[HISS] ordered In0.75Ga0.25Te(11-20) surface (R-3m), film 6.4 angstroms in thickness (remark: doubtful: it includes the strain energy of another functional's geometry): surface energy = 0.27 J/m²
[HSE06] ScBi2AlO6 (P21/c), Si dopant on a Bi site (SiBi), 1 of 8 replaced (remark: doubtful: it includes the strain energy of another functional's geometry): substitution energy = -2.77 eV
[r²SCAN] V8Sn (I4/mmm), (101) surface, 5.8 Å film: surface energy = 2.38 J/m²
[GGA-PBEsol] Zr2TiNi(110) surface (P4mm), film 8.7 angstroms in thickness: density of states within about 0.2 eV of the Fermi level = 1.163 states/eV per atom
[HSE06] ordered Hg0.5Zn0.5S0.75Se0.25 (Pm), neutral Hg antisite on the Zn site (HgZn) (next to 2 S and 2 Se), calculated in a cell of 32 atoms: calculated widest gap near the Fermi level = 1.180 eV, calculated gap between filled and empty levels = 1.180 eV
[HISS+SOC] AlHfNbO6 (P42nm): calculated band gap = 4.85 eV
[r2SCAN+rVV10] Nb3Co (Pm-3n), Ir dopant on a Co site (IrCo), 1 of 8 replaced: substitution energy = -1.83 eV
[rMGGAC] HfZr2Pt3Al3 (Amm2) (remark: doubtful: the cells may differ in a second way, such as a distortion that only some of them made, so their differences needn't come from the stated change): density of states within about 0.4 eV of the Fermi level = 0.567 states/eV per atom